First-principles data

ωB97X-D3(BJ) gives gaseous AsO(OH)⁺ (doublet, cation of: hydroxooxoarsenic) a shortest As-O distance (center to ligand) of 1.690 Å, a longest As-O distance (center to ligand) of 1.716 Å and a O-As-O angle of 99 degrees.